DFT results

Formula & System & Theory & Remark & Zn 1s BE shift (initial state only) vs. mean Zn BE of the defect-free film [eV] & Zn 1s binding energy shift in the initial-state approximation, relative to the same atom without the defect [eV] \\
\hline
amorphous phase of InGaZnO4 (3 K/ps quench) & Zn atom (bonded to 4 O; 2.74 Å from the defect) at an O vacancy holding two H (charge +2; as one H on metal and a hydroxyl; the missing O was bonded to 3 In and 1 Zn; nearest metals In at 2.1 Å, In at 2.1 Å, In at 2.6 Å, Zn at 2.7 Å and Ga at 3.2 Å) & r²SCAN & not checked against measurements; a learned potential made the glass; without the cell's charged background, about 0.2 eV higher per unit of positive charge; with the core hole its sign may differ & 0.38 & 0.36 \\